When a Pt atom (in a molecule with no bond to the surface; bonded to 8 C) of intact adsorbed Pt(MeCp)Me3 on amorphous Al2O3 with a surface OH density of 7.2 nm⁻² (adsorbed at an areal density of 0.90/nm²) is calculated with r2SCAN ΔSCF on r2SCAN+rVV10 geometries (remark: its lab check passed, but had no case like this; one small patch, and a learned potential made the glass; the surface is metastable, as it has a lower form; its calibration, in a metal, may not carry over; less sure for a transition metal in a compound), the Pt 4f7/2 BE (vs. E_vac of the adsorbate-free surface, one-point calibration to experiment) is 78.39 eV.
When a surface Pt atom (bonded to 9 Pt, and to Cl of the adsorbate; level with the adsorbate-free surface's top heavy atom; one of 4 alike) beside the adsorbed product of the step SiH2Cl2 → SiH2Cl* + Cl* on pristine platinum (111) substrate (adsorbed at an areal density of 0.94/nm²) is calculated with RPBE ΔSCF on r2SCAN+rVV10 geometries (remark: its lab check passed, but had no case like this; the program warned about the relaxation's electronic state; the product may have lower forms), the Pt 4f7/2 core-level binding energy (CLBE, Fermi-level reference, aligned to one measured peak) is 70.95 eV and the binding energy offset of the platinum 4f7/2 photoemission peak from the substrate's own peak is -0.11 eV.
When a Pt atom (bonded to 4 C, and to 3 Ru of the surface) of intact adsorbed Pt(MeCp)Me3 on (0001) face of ruthenium with 25% of its hcp hollows filled by oxygen in a 2×2 superstructure (adsorbed at an areal density of 0.99/nm²) is calculated with PBEsol ΔSCF on r2SCAN+rVV10 geometries (remark: its lab check passed, but had no case like this; partly dissociated, with a bond stretched by over 18%; its calibration, in a metal, may not carry over; less sure for a transition metal in a compound), the Pt 4f7/2 core-level binding energy (CLBE, Fermi-level reference, aligned to one measured peak) is 72.08 eV.